Calculated properties

| Formula | Symmetry | Method | Result |
|---|---|---|---|
| Ba2VMoO6 | Fm-3m | r2SCAN | chroma C* 43; lightness L* 30; redness a* 40; yellowness b* -17; share of sunlight that a flat surface absorbs 53 %; transmittance of daylight through a film 200 nm thick 80 % |
| Na2ZnPbSn4 | Cc | r2SCAN | bulk modulus 36 GPa |